First-principles data

Fm-3m PrH2(110) on P4/nmm ZrSiSe(001) by r²SCAN+rVV10 -> work of separation per unit area 1.07 J/m², shortest nearest-neighbor distance across the interface 2.94 Å, work function of PrH$_2$ minus that of ZrSiSe -3.01 eV
P-31c Ti3O(0001) on R3m InSe(0001) by r²SCAN+rVV10 (remark: this method failed a lab check: work of separation) -> work of separation per unit area 2.39 J/m²
orthorhombic Ca$_2$Sn(100) on cubic BAs(110) by r²SCAN+rVV10 -> work of separation per unit area 1.08 J/m², shortest nearest-neighbor distance across the interface 2.49 Å, interfacial dipole -2.70 eV
Re(0001)/Ga-terminated Ti$_2$GaC(0001) (211 MAX structure) interface by r²SCAN+rVV10 -> interface separation energy 4.03 J/m², work of adhesion W$_{ad}$ (at most 2γ_metal) 4.03 J/m², contact angle 75.0 deg, interfacial distance 2.18 Å
hexagonal YB$_2$(11-20) on hexagonal CrSb(10-10) by r²SCAN+rVV10 -> work of separation per unit area 1.88 J/m², shortest nearest-neighbor distance across the interface 2.40 Å, work function of YB$_2$ minus that of CrSb -2.00 eV
P6/mmm AlB2(10-11) on Cmc21 Sr2Nb2O7(010) by r²SCAN+rVV10 (remark: this method failed a lab check: work of separation) -> work of separation per unit area 1.35 J/m²
tetragonal MnIr(101) on fcc Rh(111) by r²SCAN+rVV10 -> work of separation per unit area 5.20 J/m², shortest nearest-neighbor distance across the interface 2.65 Å, work function of MnIr minus that of Rh -0.237 eV
orthorhombic Rb$_2$S$_3$(110) on trigonal ZrSe$_2$(0001) by r²SCAN+rVV10 -> work of separation per unit area 0.277 J/m², shortest nearest-neighbor distance across the interface 3.28 Å, interfacial dipole -1.61 eV
cubic SrMg(110) on cubic BaS(100) by r²SCAN+rVV10 (remark: this method failed a lab check: work of separation) -> work of separation per unit area 0.508 J/m²
rhombohedral RbLuO$_2$(0001) on hexagonal BN(0001) by r²SCAN+rVV10 -> work of separation per unit area 0.199 J/m², shortest nearest-neighbor distance across the interface 3.54 Å, interfacial dipole -0.0567 eV
monoclinic Ta$_2$O$_5$(100) on orthorhombic Ca$_2$Ga$_2$O$_5$(010) by r²SCAN+rVV10 -> work of separation per unit area 1.60 J/m², shortest nearest-neighbor distance across the interface 1.93 Å, interfacial dipole 1.25 eV
rhombohedral Ga$_2$O$_3$(01-12) on rhombohedral ZnPtF$_6$(01-12) by r²SCAN+rVV10 -> work of separation per unit area 1.01 J/m², shortest nearest-neighbor distance across the interface 1.88 Å, interfacial dipole -2.29 eV